## interstitial O in amorphous In-Zn oxide (In:Zn = 2:1)
HISS results
remark: a learned potential made the glass; not checked against measurements, and a related check on crystals missed
intersite standard deviation of the height of the (0/-2) level above the top of the valence band: 0.16 eV